Calculated properties

O vacancy in the interfacial region between an amorphous Al2O3 film and the SnO(001) substrate, 7.6-Å depth into SnO relative to interface 2, bonded to 4 Sn atoms by HSE06+D3(BJ) (remark: one site in one model; shallow levels aren't counted) => stable charge state across the SnO band gap 0.00 e